Computed values

Compound, Symmetry, Theory, Result
CoNiGe4, P4/mmm, DFT-r2SCAN, volume 14.9 Å³ per atom
WCu₃SbTe₃, "R3m, no. 160", DFT-r2SCAN, bulk modulus 37 GPa